{"formula": "gas-phase reaction Re(SiH3)(CO)5 → Re(CO)5 + SiH3", "xc": "a collision-limit estimate on r²SCAN-D4//PBE0-D3(BJ)", "remark": "not checked against measurements", "log10 of the upper limit to the high-pressure-limit rate constant (s⁻¹) at 200 °C": -10.1, "log10 of the upper limit to the high-pressure-limit rate constant (s⁻¹) at 300 °C": -5.1, "log10 of the upper limit to the high-pressure-limit rate constant (s⁻¹) at 400 °C": -1.6}
{"formula": "amorphous In-Ga-Zn oxide (In:Ga:Zn = 10:1:1)", "case": "O atom (bonded to 3 In; 3.74 Å from the defect) at an O vacancy (charge +2; the missing O was bonded to 3 In; nearest metals In at 1.9 Å, In at 2.2 Å, In at 2.6 Å, In at 3.5 Å and In at 3.7 Å)", "xc": "r2SCAN", "remark": "such values missed their lab check; a learned potential made the glass; the structure isn't a minimum in HSE06; includes a lasting rearrangement of the glass", "C_Q (e²qQ/h) of ¹⁷O [MHz]": 3.81, "quadrupolar asymmetry": 0.72}
{"formula": "rutile SnO2", "sg": "P42/mnm", "case": "N on O's site, charge +2, spin 1/2, about C1 symmetry, nucleus: Sn with 6 O at 1.99 to 2.29 Å, 3.3 Å from the atom with the most spin", "xc": "PBEsol on HSE06 geometries", "remark": "this charge is never the stable one", "Voronoi spin population of the atom [electrons]": 0.009}
{"formula": "silanol-terminated SiO2 (α-cristobalite, (101) face) with 4.9 single ≡Si–OH sites per nm²", "case": "C atom (bonded to 2 H, O and C; one of 4 alike) of intact adsorbed Ti(OEt)4, adsorption density 0.61 nm⁻²", "xc": "HSE06 ΔSCF on r²SCAN+rVV10 geometries", "remark": "its lab check passed, but had no case like this", "C 1s core ionization energy (relative to the vacuum level of the surface with no adsorbate, calibrated using one experimental peak) [eV]": 291.49}
{"formula": "H-covered 4H-SiC(0001)", "case": "reaction SiHCl(g) + H* → SiH2Cl* (insertion in a surface bond) at a surface Si atom, 0.98 nm² surface cell", "xc": "rev-vdW-DF2//r²SCAN+rVV10", "remark": "not checked against measurements", "activation energy from the adsorbed state [eV]": 0.25, "E_TS relative to separated reactants [eV]": -0.18, "reverse barrier [eV]": 1.61}
{"formula": "rutile TiO2 with 1 Sn for Ti in 16 formula units", "case": "stress-free, space group Fmmm, the ideal rutile cell's axes a ≤ b", "xc": "PBEsol on r²SCAN+rVV10 geometries", "remark": "this method missed its lab check", "ion-clamped dielectric constant in the a direction": 7.10, "electronic dielectric constant ε_∞ along b": 7.10, "ε_∞ (E ∥ c)": 8.45}
{"formula": "gas-phase dissociative electron attachment e⁻ + ZnMe(dmae) → ZnMe + dmae⁻", "case": "dmae: 2-dimethylaminoethoxo", "xc": "PBE0-D3(BJ)//ωB97X-D3(BJ)", "remark": "not checked against measurements", "reaction threshold energy from thermochemistry at 0 K [eV]": 2.36}
{"formula": "solid Ir(cod)(C5H5)", "case": "hypothetical molecular crystal isostructural with its cobalt counterpart, space group P21/c, 4 formula units per primitive cell", "xc": "PBE0-D4//rev-vdW-DF2", "remark": "the same calculation in rev-vdW-DF2 missed its lab check on differences between like compounds", "static energy of sublimation ΔE_sub, phonons and molecular vibrations excluded [kJ mol⁻¹]": 97.0, "ΔH_sub(298 K) estimated as ΔE_static − 2RT [kJ mol⁻¹]": 92.0, "change in D4 dispersion energy on sublimation (static, gas minus crystal) [kJ mol⁻¹]": 105.4}
{"formula": "Pt_4/β-Si3N4(0001) (bare surface)", "case": "most favorable adsorption geometry found, cluster unreacted with the surface", "xc": "rev-vdW-DF2", "remark": "the same calculation in r2SCAN+rVV10 missed its lab check; the program warned about an electronic state; the surface is metastable, as it has a lower form", "energy released per atom on forming the adsorbed cluster from free gas-phase atoms (positive if exothermic) [eV]": 5.58}
{"formula": "Ir interstitial in a-Si3N4", "case": "+3 charge state, Fermi level at the middle of the gap, averaged over supercells using the most stable site in each", "xc": "HSE06 on r²SCAN geometries", "remark": "not checked against measurements; a learned potential made the glass; charge or spin leaves the guest in some cells; an electronic state is unsure; the guest binds to a flaw of the glass in some cells", "solution energy (atomic Ir reference) [eV]": -1.11}
{"formula": "gaseous AsH(NHMe)2", "case": "name: bis(methylamino)arsine", "xc": "ωB97M-V//ωB97X-D3(BJ)", "remark": "not checked against measurements", "vertical IE [eV]": 8.59, "adiabatic IP [eV]": 7.90}
{"formula": "a-InGaZnO4 (cooling rate 270 K/ps)", "case": "O atom (bonded to 2 Ga and 1 Zn; to 2 Ga and 2 Zn without the defect; 3.69 Å from the defect) at interstitial H (charge +1; as a hydroxyl; nearest metals Ga at 2.5 Å, Zn at 2.5 Å, Ga at 2.7 Å, Ga at 3.4 Å and In at 3.4 Å)", "xc": "HSE06 on r²SCAN geometries", "remark": "such values missed their lab check; a learned potential made the glass", "C_Q (e²qQ/h) of ¹⁷O [MHz]": -4.63}
{"formula": "perovskite SrTiO3 with 1 Hf for Ti in 4 formula units", "case": "(001) film clamped to the lattice of SrRuO3, space group P4, pseudocubic axes a ≤ b, single domain at 0 K and fixed strain", "xc": "r²SCAN+rVV10 with PBEsol's Born charges and ε∞", "remark": "this method missed its lab check; functionals give different space groups; for one orientation of the dopants; the cell is polar, so this may be a frozen ferroelectric's response; omits the quantum motion that keeps real SrTiO3 non-polar", "isotropic average of the static dielectric tensor": 301, "out-of-plane static dielectric constant": 42.9, "static relative permittivity along the a axis": 430, "static dielectric constant along b": 430, "static dielectric constant along c": 42.9}
{"formula": "NiSi", "sg": "Pnma", "case": "freestanding 0.67-nm-thick (010)-oriented thin film, thickness: 4 atomic layers, adsorbate: N (ordered, top side only), coverage: 3.5 atoms/nm²", "xc": "RPBE on rescaled r²SCAN geometries", "remark": "this method missed its lab check on elements' work functions", "mean work function φ (upper and lower surfaces) [eV]": 4.62}
{"formula": "carbon-doped oxide (SiCOH) with two CH3 for every three Si (amorphous Si27C18O45H54 model)", "case": "reaction Si-O + HCl → Si-Cl + H-O of one molecule with one Si-O bond, local geometry of one 1.64 Å bond selected for low product-state energy: target Si linked to 3 O and 1 C, outgoing O to 2 Si with a bridging angle of 140°", "xc": "transition-state theory on r²SCAN+rVV10", "remark": "not checked against measurements; the glass is a bond-switching model; rough, as the saddle's unstable mode wasn't resolved; no tunnelling or back reaction", "log10 prefactor (s⁻¹, incl. ZPE term, 900 °C)": 11.5}
{"formula": "gas-phase reaction AlF3 + N2H4 → Al(NH2NH)F2 + HF", "xc": "collision-limit rate theory on r²SCAN-D4//ωB97X-D3(BJ)", "remark": "the same calculation in ωB97M-V missed its lab check on rates; no saddle was found, and the real rate may be far lower; the pair may be trapped as a complex", "log10 of an upper bound on the high-pressure-limit rate coefficient in cm³ molecule⁻¹ s⁻¹ at 100 °C": -18.5, "log10 of an upper bound on the high-pressure-limit rate coefficient in cm³ molecule⁻¹ s⁻¹ at 200 °C": -16.6, "log10 of an upper bound on the high-pressure-limit rate coefficient in cm³ molecule⁻¹ s⁻¹ at 300 °C": -15.3, "log10 of an upper bound on the high-pressure-limit rate coefficient in cm³ molecule⁻¹ s⁻¹ at 400 °C": -14.3}
{"formula": "2H-MoSe2", "sg": "P63/mmc", "case": "S on Se's site", "xc": "DD-RSH-CAM", "single stable charge state of the dopant [e]": 0.00}
{"formula": "a shorted capacitor of tetragonal (P4mm) BaTiO3 (001) between SrO-ended SrRuO3(001) electrodes", "case": "21 cation planes thick, ending in TiO2, cubic perovskite SrRuO3 strained to fit the film, abrupt single-domain model", "xc": "PBEsol with a finer k-mesh on r²SCAN+rVV10 geometries", "remark": "the same calculation in r2SCAN+rVV10 missed its lab check; a band edge may be pinned at the Fermi level; includes any change in the interface's bonding", "electron barrier with polarization pointing away from the electrode minus that with it pointing toward the electrode [eV]": 0.77}
{"formula": "InP", "sg": "F-43m", "case": "stretched along [111] with all other stress components relaxed to a constant 2 GPa hydrostatic tension, stress and strain in excess of their hydrostatic values", "xc": "r2SCAN", "lateral strain ε_lat parallel to [1-10] at 1% axial extension [%]": -0.2, "lateral strain ε_lat parallel to [1-10] at 2.5% axial extension [%]": -0.5, "lateral strain ε_lat parallel to [1-10] at 5% axial extension [%]": -0.8, "lateral strain ε_lat parallel to [1-10] at 7.5% axial extension [%]": -1.1, "lateral strain ε_lat parallel to [1-10] at 10% axial extension [%]": -1.4, "lateral strain ε_lat parallel to [1-10] at 12.5% axial extension [%]": -1.5}
{"formula": "one Ti-for-Al substitution 5.3 Å deep in Al3Ta(110) with Al termination", "xc": "BEEF-vdW on rescaled rev-vdW-DF2 geometries", "remark": "the same calculation in rev-vdW-DF2 missed its lab check on pure metals", "formation energy of substitutional Ti on the Al site (referenced to the elemental solids) [eV]": 0.62}
{"formula": "gaseous (CH3)2SiNH", "xc": "ωB97M-V//ωB97X-D3(BJ)", "remark": "not checked against measurements", "adiabatic IP [eV]": 8.23}
{"formula": "amorphous InGaZnO_x (In/Ga/Zn molar ratio 1/3/2)", "case": "O atom (bonded to 3 Ga and 1 Zn; 2.67 Å from the defect) at interstitial H (charge +1; as a hydroxyl; nearest metals Ga at 2.5 Å, In at 2.6 Å, Zn at 2.7 Å, Ga at 2.9 Å and Ga at 3.3 Å)", "xc": "LAK on r²SCAN geometries", "remark": "such values missed their lab check; a learned potential made the glass", "C_Q (e²qQ/h) of ¹⁷O [MHz]": -2.20}
{"formula": "one F atom replacing one O atom in amorphous In-Ga oxide (In:Ga atomic ratio 1:5)", "case": "at an O position whose bonds measured 1.87 and 1.89 Å to Ga and 2.13 Å to In before the defect was introduced", "xc": "HISS", "remark": "a learned potential made the glass; not checked against measurements; one site in one model", "reaction energy for filling the oxygen vacancy with ½F2 (charge state 0 → +1, Fermi level at the CBM, negative if favorable) [eV]": -4.42}
{"formula": "3C-GaP", "case": "Ga self-interstitial, charge +2, spin 1/2, about Td symmetry, nucleus: P with 4 Ga at 2.34 to 2.37 Å, 5.96 Å from the atom with the most spin, mean of 12 alike", "xc": "HSE06", "Voronoi spin population of the atom [electrons]": 0.009, "p-orbital spin population in the atom's PAW sphere [electrons]": 0.004}